formula	space group	method	volume per atom [A^3/atom]
CuPt-ordered In<sub>0.5</sub>Ga<sub>0.5</sub>P	R3m	MACE-MPA-0 (machine-learned potential)	23.9
GaSb	Pa-3	SevenNet-0 (machine-learned potential)	27.2